Computed values

Within LDA, B3PSb2 (P3m1, #156) (biaxial ε_∥ = +1%, (0001) plane) is found to have a calculated band gap of 0.58 eV. Within PBEsol, Sr2ZrGeO6 (Fm-3m, #225) is found to have a formation energy of -2.92 eV per atom. CsRbBiTlCl6 (F-43m, #216) was studied in r2SCAN (remark: doubtful: it includes the strain energy of another functional's geometry), where its formation energy equals -1.62 eV per atom. Within MACE-MPA-0 (machine-learned potential), Sr2Hg4TlIn (R-3m, #166) (-3.6% uniaxial deformation along [0001]) is found to have an energy relative to the unstrained cell of 5.133 meV/atom and a uniaxial stress, positive in tension of -1.739 GPa.